Simulation summary

InGaN2 (P-4m2), Sn substituting for In, under -0.5% of biaxial strain in the (001) plane (on the ordered crystal's own axes), 1 in 8 by PET-OMAD-S (machine-learned potential) → substitution energy -0.03 eV
cubic cobalt(001) surface (Fm-3m), 8.8 Å thick layer by DFT (PBE) → work function 4.64 eV; vs experimental value: Co (fcc, Fm-3m): work function = 5 eV
In4Sc4Cd4O15N (R3m) by DFT (PBE) → largest spin moment on one atom 0.636 μB
orthorhombic manganese(III) phosphate (Cmcm) by DFT-LDA → density of states within about 0.4 eV of the Fermi level 0.155 states/eV per atom, spin polarisation near the Fermi level 99.98 %, largest spin moment on one atom 3.888 μB
rhombohedral IGZO(11-20) surface (R3m), 8.4 Å thick layer by revPBE (remark: doubtful: the cell's symmetry or starting geometry may have kept it from a lower structure) → ionization energy 5.94 eV
In2AlAs3 (I-4m2), (100) surface, 8.4 Å film by DFT (PBEsol) → ionization energy 5.02 eV
orthorhombic CaF4Mg(010) surface (Cmmm), 10.7 Å thick layer by HSE06@PBE → electron affinity 2.04 eV
Hf2SSe2Te, substitutional Nb impurity at the Hf site (NbHf) (next to 2 S, 2 Se and 2 Te) in a sheet, 8.33% Nb doping by r2SCAN meta-GGA → height between the outermost atoms 3.389 Å, mean distance from the doped site to its 6 nearest neighbours 2.657 Å, change in area per atom -1.224 %